First-principles data

At the HSE level, tungsten on the indium site neighboring an indium-site vacancy (W_In–V_In) in bixbyite In2O3 (Ia-3, no. 206) (charge +1, spin 1/2, on the In site with 6 O at a mean 2.18 Å and the In site with 6 O at a mean 2.19 Å, about C1 symmetry, nucleus: In with 6 O at 2.15 to 2.20 Å, 4.51 Å from the atom with the most spin) (remark: this charge is never the stable one) shows a ¹¹⁵In nuclear quadrupole coupling constant of 145 MHz, an EFG asymmetry parameter η of 0.16, a Voronoi spin population of the atom of 0.000 electrons, a net s-electron spin within the atom's projector augmented-wave sphere of -0.001 electrons and a Nd↑ − Nd↓ in the atom's PAW sphere of 0.001 electrons.